Computed values

[GGA-PBE] Mo₃KS₃ [P6₃/m], niobium atom occupying a molybdenum lattice site (Nb_Mo), 1 out of 12 (remark: doubtful: it includes the strain energy of another functional's geometry): substitution energy = -0.46 eV
[GGA-PBE] WSnNa₂O₆ [R3̄], niobium atom occupying a tungsten lattice site (Nb_W), 1 out of 4 (remark: doubtful: it includes the strain energy of another functional's geometry): substitution energy = 0.23 eV